Simulation summary

hexagonal KNaS (space group P6_3/mmc, No. 194) by DFT (r2SCAN) => formation energy -1.2 eV per atom
Hg2Mg2Se3Te (space group P-4m2), +0.8% biaxial strain in the (100) plane by PET-MAD-S 1.6 (machine-learned potential) => volume 30 Å³ per atom
monoclinic Lu3AgO6 (space group P2/m, No. 10) by DFT (r2SCAN) (remark: without LO-TO splitting) => highest zone-center phonon 681 cm⁻¹
rhombohedral ZrS2 (space group R-3m, No. 166), at p = 2 GPa by HSEsol => calculated band gap 1.1 eV; vs observed: ZrS2 (P-3m1) at ambient pressure: band gap 1.82 eV
trigonal ScInPbBr6 (space group P312, No. 149) by DFT (PBEsol) => electron effective mass 2.88 electron masses
Cu2CdGeS2Te2 (space group Fmm2) by DFT (PBEsol) => formation energy -0.2 eV per atom
hexagonal NaCuS (space group P6_3/mmc, No. 194) by DFT (r2SCAN) => mean lattice thermal conductivity at 300 K 3.377 W/(m K), lattice thermal conductivity across the c axis at 300 K 4.361 W/(m K), lattice thermal conductivity along the c axis at 300 K 1.409 W/(m K), mean lattice thermal conductivity at 300 K with a single isotope of each element 3.416 W/(m K)
hexagonal Ti4CuGaC2 (space group P-6m2, No. 187) by DFT (PBEsol) => formation energy -0.6 eV per atom